Simulation summary

We ran DFT-r2SCAN on monoclinic IrSr2 (C2/m) and found that its ρ_calc is 6.384 g/cm3, its ⟨d_NN⟩ is 2.925 Å, its cell length a is 11.88 Å, its cell length b is 4.551 Å, its unit-cell parameter c is 8.510 Å and its ∠(a, c) of the conventional cell is 123.8 degrees.
When tetragonal CuAg2GeSe4 (I-4) is calculated with DFT-r2SCAN, the ρ_calc is 5.778 g/cm3, the ⟨d_NN⟩ is 2.445 Å, the cell length a is 5.897 Å, the unit-cell parameter c is 11.04 Å and the average nearest-neighbor distance at the 4-coordinate Ge site is 2.394 Å.
We ran DFT-PBEsol on InPbSb (Cm) and found that its ρ_calc is 8.597 g/cm3, its ⟨d_NN⟩ is 3.024 Å, its cell length a is 6.680 Å, its cell length b is 6.068 Å, its unit-cell parameter c is 8.688 Å and its ∠(a, c) of the conventional cell is 103.2 degrees.
When LaPd5Al4 (P4/mmm) is calculated with DFT-r2SCAN, the ρ_calc is 8.137 g/cm3, the ⟨d_NN⟩ is 2.657 Å, the cell length a is 3.124 Å, the unit-cell parameter c is 16.29 Å and the average nearest-neighbor distance at the 14-coordinate La site is 3.263 Å.
When tetragonal FeC4N6 (P4_2/mnm) is calculated with DFT-PBEsol, the ρ_calc is 2.136 g/cm3, the ⟨d_NN⟩ is 1.261 Å, the cell length a is 6.475 Å, the unit-cell parameter c is 6.969 Å and the average nearest-neighbor distance at the 6-coordinate Fe site is 1.913 Å.
When tetragonal PbV2BaO6 (P4/mmm) is calculated with DFT-r2SCAN, the ρ_calc is 7.543 g/cm3, the ⟨d_NN⟩ is 2.109 Å, the cell length a is 3.905 Å, the unit-cell parameter c is 7.830 Å and the average nearest-neighbor distance at the 12-coordinate Pb site is 2.747 Å.
Measurements on SiO2 (phase not stated) find a density of 2.65 g/cm³ (crystalline). When fluorite-type silica (Fm-3m) is calculated with r2SCAN+D3(BJ), the ρ_calc is 4.323 g/cm3, the ⟨d_NN⟩ is 1.957 Å, the cell length a is 4.520 Å and the average nearest-neighbor distance at the 8-coordinate Si site is 1.957 Å.
We ran DFT-r2SCAN on Hf3NbC2N2 (R-3m) and found that its ρ_calc is 12.09 g/cm3, its ⟨d_NN⟩ is 2.246 Å, its cell length a is 3.211 Å, its unit-cell parameter c is 31.40 Å and its average nearest-neighbor distance at the 6-coordinate Nb site is 2.266 Å.